Computed values

r²SCAN predicts that CoAu2CuSn4 in P2/m (+1.5% axial strain along [001] at fixed cross-section) has a mean density of states in a window of roughly ±0.2 eV centred on E_F of 0.494 states/eV per atom, a strain energy of 1.875 meV per atom and a σ_uniaxial (tensile > 0) of 2.077 GPa.
PBE gives WMoCo6 in P-6m2 a mean density of states in a window of roughly ±0.2 eV centred on E_F of 0.716 states/eV per atom, a spin polarization ratio near the Fermi energy of -12.80 % and a largest local spin magnetic moment μ_spin of 0.410 μB.